Calculated properties

β-Si3N4(0001) with 6.0 NH2 and 6.0 NH per nm², band of the skeletal bend at Mo bonded to five C and N (mixed with the skeletal bend at C bonded to Mo and O; 2 modes per cell) at the reacting site after the step Mo(CO)6 → Mo(CO)5* + CO, 1.5 nm² cell / DFT (PBEsol) (remark: such values missed their lab check in r2SCAN+rVV10; the product may have lower forms) / harmonic wavenumber (intensity-weighted mean): 637 cm-1